{"compound": "Ir4InSb12 (iridium indium antimonide)", "space_group": "Im-3", "method": "DFT (r2SCAN)", "enthalpy of formation [eV per atom]": -0.34}
{"compound": "Sc5RhPd4 intermetallic", "space_group": "P4/mmm", "method": "DFT (r2SCAN)", "enthalpy of formation [eV per atom]": -0.94}
{"compound": "CsInBr3 (cesium indium bromide)", "space_group": "P-1", "method": "r2SCAN+rVV10", "enthalpy of formation [eV per atom]": -1.40}
{"compound": "Tl2BiNpO8", "space_group": "Cmmm", "method": "DFT (r2SCAN)", "enthalpy of formation [eV per atom]": -1.54}
{"compound": "LiRh(CO3)2", "space_group": "R-3", "method": "DFT (r2SCAN)", "enthalpy of formation [eV per atom]": -1.49}
{"compound": "RuRh4 intermetallic", "space_group": "R-3m", "method": "DFT (r2SCAN)", "enthalpy of formation [eV per atom]": 0.01}
{"compound": "Y4GaTeS2", "space_group": "P2/m", "method": "DFT (r2SCAN)", "enthalpy of formation [eV per atom]": -1.68}
{"compound": "Cu5Au2Ga intermetallic", "space_group": "I4/mmm", "method": "DFT (r2SCAN)", "enthalpy of formation [eV per atom]": -0.06}
{"compound": "FrLi3Po2", "space_group": "C2/m", "method": "r2SCAN+rVV10", "enthalpy of formation [eV per atom]": -1.01}
{"compound": "EuY3V4O16 (europium yttrium vanadium oxide)", "space_group": "C222", "method": "DFT (r2SCAN)", "enthalpy of formation [eV per atom]": -3.21}
{"compound": "Ag3Ga5", "space_group": "Imm2", "method": "DFT (r2SCAN)", "enthalpy of formation [eV per atom]": 0.09}
{"compound": "ZrPd6Zn intermetallic", "space_group": "P4/mmm", "method": "DFT (r2SCAN)", "enthalpy of formation [eV per atom]": -0.62}
{"compound": "TaI2Br3", "space_group": "Pmmn", "method": "r2SCAN+rVV10", "enthalpy of formation [eV per atom]": -0.78}
{"compound": "LaMg6Cu2", "space_group": "P4/mmm", "method": "DFT (r2SCAN)", "enthalpy of formation [eV per atom]": -0.08}
{"compound": "Rh5PtAl6 intermetallic", "space_group": "Cmmm", "method": "DFT (r2SCAN)", "enthalpy of formation [eV per atom]": -1.12}
{"compound": "Ba2ReO5 (barium rhenium oxide)", "space_group": "Pnma", "method": "DFT (r2SCAN)", "enthalpy of formation [eV per atom]": -2.58}